1. PtPdTi (space group P63/mmc): PET-OMAD-S (machine-learned potential) formation energy from the elements -0.8 eV per atom
2. InCuPd2 (space group I4/mmm): PET-OMat-S (machine-learned potential) formation energy from the elements -0.4 eV per atom
3. Hf4CO (space group P2/m): hybrid DFT (HSE06) formation energy from the elements -1.3 eV per atom
4. RbNa2As (space group Fm-3m): hybrid DFT (HSE06) formation energy from the elements -0.4 eV per atom
5. Te2As2S (space group R-3m): rVV10 formation energy from the elements -0.1 eV per atom
6. Cu5Cr (space group Cmmm): hybrid DFT (HSE06) (remark: not the ground state) formation energy from the elements 0.1 eV per atom
7. AgSiSb (space group R3m): DFT (PBEsol) formation energy from the elements 0.3 eV per atom
8. MoNbCN (space group P21/m): PET-OMat-S (machine-learned potential) formation energy from the elements -0.4 eV per atom
9. NiCu4 (space group C2/m): DFT (LDA) formation energy from the elements 0.0 eV per atom
10. Cr2MoMn (space group R-3m): DFT (r2SCAN) (remark: doubtful) formation energy from the elements 0.1 eV per atom
11. Cu2AgAsTe4 (space group I-42m): DFT (r2SCAN) formation energy from the elements -0.1 eV per atom
12. CrMnB2 (space group Amm2): hybrid DFT (HSE06) formation energy from the elements -0.1 eV per atom
13. ZrTaN2 (space group P-62m): MS2 (remark: doubtful: it includes the strain energy of another functional's geometry) formation energy from the elements -1.3 eV per atom
14. InCu3 (space group Pm-3m): PET-OMAD-S (machine-learned potential) formation energy from the elements 0.0 eV per atom
15. Sn6S3TeSe2 (space group Cm): BLYP (remark: doubtful: it relaxed to a cell whose proportions differ from the given one's by over 8%) formation energy from the elements -0.4 eV per atom
16. InAuSb (space group P3m1): OFR2 (remark: doubtful: it relaxed to a cell whose proportions differ from the given one's by over 8%) formation energy from the elements -0.1 eV per atom